formula & case & theory & remark & result \\
\hline
α-cristobalite SiO2(101) with single silanols (one OH per surface Si) at 4.9 per nm² & reaction O-H* + Ir(MeCp)(chd) → O-Ir(chd)* + MeCpH (first ligand exchange; chd = 1,3-cyclohexadiene), 1.63 nm² supercell & r2SCAN+rVV10 & - & net Bader charge of the reacting O atom at the saddle point -1.58 e; net Bader charge of the reacting H atom at the saddle point 0.20 e; net Bader charge of the reacting Ir atom at the saddle point 0.61 e \\
non-crystalline Al2O3 with 7.2 surface OH groups per square nanometer & reaction O-H* + MoO2Cl2 → O-MoO2Cl* + HCl at a full inhibitor layer of dichlorodimethylsilane (bound by SiMe2Cl2 + H* → SiC2H6Cl* + HCl; 3.6 per nm²), less one molecule per cell,, surface cell area 1.11 nm² & r2SCAN+rVV10 & one patch of a glass that a learned potential made; the slab has a lower form & net Bader charge of the reacting O atom at the TS -1.35 e; net Bader charge of the reacting H atom at the TS 0.46 e; net Bader charge of the reacting Mo atom at the TS 2.60 e; net Bader charge of the reacting Cl atom at the TS -0.49 e \\
non-crystalline HfO2 with 6.7 surface OH groups per square nanometer & reaction O-H* + Ti(NMe2)4 → O-Ti(NMe2)3* + HNMe2 (Ti(NMe2)4 = tetrakis(dimethylamido)titanium), surface cell area 1.19 nm² & r2SCAN+rVV10 & one patch of a glass that a learned potential made; other bonds change too & net Bader charge of the reacting O atom at the TS -1.32 e; net Bader charge of the reacting H atom at the TS 0.57 e; net Bader charge of the reacting Ti atom at the TS 2.14 e; net Bader charge of the reacting N atom at the TS -1.20 e \\